First-principles data

With PET-OMat-S (machine-learned potential), we obtain for Mo3TaCN [Cm] (+2.25% biaxial strain in the (001) plane, other dimensions held) an energy relative to the unstrained structure of 22.00 meV/atom and an average in-plane stress (tensile positive) of 11.77 GPa.